Within RPBE ΔSCF on r²SCAN+rVV10 geometries, a surface Ta atom (bonded to 5 N, and to C of the adsorbate; 0.5 Å below the adsorbate-free surface's top heavy atom) beside reacted CF4 (split into CF2 (on Ta) and 2 × F (on Ta)) on bare cubic TaN(100), distorted (coverage 0.65 per nm²) (remark: its lab check passed, but had no case like this; the thin slab distorts; the surface is metastable, as it has a lower form; the slab is probably too thin, so it may be 0.4 eV off; its calibration, in a metal, may not carry over; other products may be lower) is found to have an EB(Ta 4f7/2) (EF = 0, calibrated to one experimental line) of 23.32 eV.